[DFT (r2SCAN)] CsCl-type PdIn, dilute limit of Pt doping (remark: it replaces Pd; with a chemical potential of -0.66 eV for the replaced atom): impurity solution energy relative to its pure element = -0.54 eV
[DFT (r2SCAN)] Gd₄Ru₆O₁₉(211) surface in I23, outermost layer O (out of 3 O), subsurface O and, on the other side, outermost layer O, subsurface RuO, 2 O (out of 3 O) and O: averaged surface energy E_surf = 1.34 J/m², mean surface stress (f_xx + f_yy)/2 (tension positive) = 0.5 N/m
[PBE0] monoclinic HfO2 in P21/c, Al on Hf's site next to Mg on Hf's site: complex binding energy (Al_Hf′ + Mg_Hf′′ → (Al_Hf-Mg_Hf)′′′, energy released on pairing) = -0.18 eV
[DFT (r2SCAN)] Ba6Mg7F26 in Immm, (001) surface, ending in Mg over 4 F and 3 Ba: occupied surface-state level above the bulk VBM = 0.19 eV, offset of the empty surface band minimum below the bulk CBM = 0.70 eV, tensile surface stress τ averaged over in-plane directions = 0.4 N/m
[hybrid DFT (HSE06)] AgCoPtO₄(001) surface in Imma, outermost layer a half-occupied layer of Ag, subsurface 2 O, from the bulk band edges: ionization potential (IP) = 6.5 eV
[r2SCAN with HSE06 band edges] NaPO₃NH₃ in P6₃, V_O center (remark: further charges may be stable): luminescence band width at 300 K for capture of an electron by the defect with charge +1 = 1.00 eV
[r2SCAN+rVV10 with HSE06 band edges] ordered MoSe₀.₅S₁.₅ in P3m1, Ni_Mo center, Wyckoff position 1b at (1/3, 2/3, 0.49): (0/+) thermodynamic transition level above the valence band edge = 0.16 eV, (0/+) thermodynamic transition level below the conduction band edge = 1.01 eV, (-/0) thermodynamic transition level above the valence band edge = 0.72 eV, (-/0) thermodynamic transition level below the conduction band edge = 0.45 eV
[DFT (r2SCAN)] Sc₂SiS in Cmcm, neutral V_Sc center, Sc-rich chemical potential, lattice site 4c, frac. coords. [0, 0.32, 0.25]: E_f = 1.9 eV
[r2SCAN with HSE06 band edges] La₂SiO₄Se in Pbcm, V_Se center (remark: further charges may be stable): 0–0 transition energy for hole capture starting from charge state +1 = 1.88 eV, Franck–Condon shift for hole capture at charge +1 = 0.64 eV, mean phonon energy ħω for hole capture at q = +1 = 38 meV, HR factor S, lower limit (h⁺ capture, charge state +1) = 16.8, classical barrier ΔE_b for non-radiative hole capture in the +1 charge state = 0.60 eV, free-to-bound emission peak (radiative hole capture, initial q = +1) = 1.24 eV
[DFT (r2SCAN)] antiperovskite Sc₃AlC(111) surface in Pm-3m, outermost layer a half-occupied layer of C, subsurface Sc₃Al: tensile surface stress τ averaged over in-plane directions = -0.1 N/m
[DFT (r2SCAN)] WC-type NbN, dilute limit of Ga doping (remark: it replaces Nb; with a chemical potential of -1.63 eV for the replaced atom): impurity solution energy relative to its pure element = 2.76 eV
[DFT (r2SCAN)] Pd₂As(001) surface in Cmc2₁, outermost layer Pd, subsurface Pd and Pd: work function = 4.5 eV
[DFT (r2SCAN)] Ge in P43212: formation enthalpy = 0.2 eV atom⁻¹
[r2SCAN+rVV10] La6P2Te3S in C2/m, (001) surface, ending in half a plane of S over La: surface energy σ = 1.1 J/m²
[r2SCAN+rVV10 with HSE06 band edges] elpasolite Cs₂NaErCl₆, Zr_Er center: unpaired electron count excluding 4f shells at charge +1 = 0.00, unpaired electron count excluding 4f shells at charge 0 = 1, unpaired electron count excluding 4f shells at charge -1 = 2
[DFT (r2SCAN)] SrSc₂S₄ in Pnma, neutral V_Sr center, Sr-rich chemical potentials: defect formation energy (no ionic relaxation) = 7.44 eV, ΔM_tot = 0.0 μ_B